Calculated properties

* a-SiO2 in the dried state (surface concentration of free OH: 1.4/nm²) with Si sites that are strained and exposed, reaction O-H* + Ge2H6 → O-GeH3* + GeH4, 1.45 nm² slab cell, gas phase at 10 Pa: transition-state theory on rev-vdW-DF2//r2SCAN+rVV10 (remark: this method missed its lab check on sticking probabilities; one patch of a glass that a learned potential made; the slab has a lower form; with estimated vibrations) lg(k/s⁻¹) for the reaction starting from the adsorbed state, 250 °C -8.4